Simulation summary

r2SCAN+U run on Co2 Li2 Na2 Ni1 O11 W2 (No. 5) finished: modulus of rigidity = 19 GPa, Young's modulus = 52 GPa
r²SCAN run on Mo1 N1 Sc2 (No. 129) finished: ρ = 5.48 g/cm³, energy above the convex hull of competing phases = 25 meV per atom, E_coh = 5.69 eV per atom, electronic DOS g(E_F) = 0.41 per eV per atom
r2SCAN+U run on Sr2NiRhO6 (Fm-3m) finished: average volume per atom = 12.0 Å³/atom
r2SCAN+U run on Li5Fe7O3F13 (P1) finished: average volume per atom = 11.4 Å³/atom
r²SCAN run on E-phase TiNiSi(013), NSP calculation finished: surface energy γ = 2.47 J m⁻²
r²SCAN run on Al2 Mn1 Pd2 (No. 107) finished: maximum local moment m_max = 3.86 μ_B, saturation magnetic polarisation J_s = 0.00 T, magnitude of the spin polarization at the Fermi level = 0.00 %, magnetic energy difference ΔE = E_other − E_FM (lowest-energy other order) = -23 meV per magnetic atom
r²SCAN run on Al1 Au1 Ca1 O4 (No. 19) finished: enthalpy of formation = -2.18 eV per atom
r²SCAN run on Ba4CoS5 (Pmc21) finished: maximum local moment m_max = 2.36 μ_B, saturation magnetic polarisation J_s = 0.00 T, magnetic energy difference ΔE = E_other − E_FM (lowest-energy other order) = -24 meV per magnetic atom